Simulation summary

Compound	Symmetry	System	Method	Remark	Result
cubic Al<sub>6</sub>Ga<sub>6</sub>MgTb<sub>4</sub>	Im-3m	-	DFT-r2SCAN	4f moments left out	magnetic moment 0.0 μB per atom
orthorhombic RuHoGe	Pnma	-	DFT-r2SCAN	-	mean atomic volume 18 Å³/atom
rhombohedral VFeO<sub>3</sub>	R3c	-	r²SCAN+U	-	shear modulus 81 GPa; Young's modulus E 217 GPa
MgIn2SnO6	Ibca	temperature: 300, bands: hse06, carriers: electrons, doping: 19	strained cells' stresses (r²SCAN)	-	longitudinal modulus C<sub>L</sub> as entered in AMSET 261 GPa
rhombohedral As<sub>4</sub>S<sub>3</sub>	R3	-	r²SCAN+rVV10	-	heat of formation -0.1 eV per atom
orthorhombic HgMg<sub>2</sub>Se<sub>3</sub>	Imm2	-	DFT-r2SCAN	-	crystal density 4.93 g/cc; cohesion energy 2.97 eV per atom
KYMg4Se6	P-3m1	temperature: 300	DFT-r2SCAN	-	r2SCAN BTE lattice thermal conductivity along c at 300 K 2.67 W m⁻¹ K⁻¹
cubic TaCuBa<sub>2</sub>O<sub>6</sub>	Fm-3m	-	r²SCAN+U	-	mean atomic volume 13 Å³/atom